At the HSE06 on r2SCAN geometries level, an O atom (bonded to 2 Ga and 1 Zn; 3.53 Å from the defect) at an O vacancy (charge 0; the missing O was bonded to 2 In and 2 Zn; nearest metals In at 1.4 Å, Zn at 2.0 Å, Zn at 2.0 Å, Zn at 3.3 Å and Ga at 3.3 Å) in amorphous InGaZnO4 (cooled at 270 K/ps) (remark: such values missed their lab check; a learned potential made the glass; the structure isn't a minimum in HSE06; includes a lasting rearrangement of the glass) shows an oxygen-17 quadrupolar coupling C_Q of 5.72 MHz.